Simulation summary

FeCrB<sub>2</sub> in Cmcm | PET-OMat-S (machine-learned potential) | Debye temperature from elastic constants: 815.3 K
AlTlMgTe<sub>4</sub> in I-4 | DFT (PBEsol) | Debye temperature from elastic constants: 166.4 K